DFT results

formula; space group; case; method; remark; formation energy [eV/atom]
Ge2NI; Pmn21; -; PBE; doubtful: it includes the strain energy of another functional's geometry; 0.07
TiS2; -; sheet; PBE; -; -1.29
NaSbV2O6; P4mm; -; PBE+U; -; -2.27
Ga2GeIn2Te5; No. 160; -; r2SCAN; doubtful: it includes the strain energy of another functional's geometry; -0.23
Ba2LaO6Ru; No. 2; -; r2SCAN; -; -2.71
MgSiN2; R3m; -; PBE; -; -0.77
PtZnSeTe; P4/mmm; -; SCAN; doubtful: it includes the strain energy of another functional's geometry; -0.28
SSeSnZn; No. 187; -; PET-MAD-S 1.6 (machine-learned potential); doubtful: it includes the strain energy of another functional's geometry; -0.55
Ga2In2Se3Te; No. 156; -; rev-vdW-DF2; -; -0.43
NbP2Ta; No. 8; -; r2SCAN+SOC; -; -1.06
As5Ga2In4P; No. 5; -; r2SCAN+D3(BJ); doubtful: it includes the strain energy of another functional's geometry; -0.38
Ga2InPSb2; No. 156; -; PET-OMat-S (machine-learned potential); -; -0.11